DFT results

r2SCAN+U gives Li$_9$Fe$_5$O$_{14}$ (C2/m) a heat of formation of -1.85 eV/atom.

r2SCAN+rVV10 gives Ba2Pt (P-3m1) a heat of formation of -0.65 eV/atom.

HSE06 predicts that BeGa3AsTe4 (P1) has a calculated direct band gap of 2.09 eV.

GGA-PBEsol gives Ce$_5$Fe$_2$B$_6$ (R$\bar{3}$m) a ΔE(f → empty bands) in the Hubbard-I limit of 1.3 eV.

r²SCAN gives CoVO$_4$ (Cmcm) (element: Li) an average lithium insertion voltage of 3.34 V and a gravimetric capacity when filled with Li of 148 mAh/g.

derived from G0W0 from HSE06 gives Sr2(HF2)F5 (P-3m1) (start: HSE06) a ΔE$_g$ (G₀W₀ − HSE06) of 3.52 eV.

r2SCAN+U gives CsVO$_2$ (Pnma) a net magnetic moment μ of 0.00 μB per atom.

r2SCAN+rVV10 gives Li2TcI6 (P-31m) a calculated direct band gap of 1.26 eV.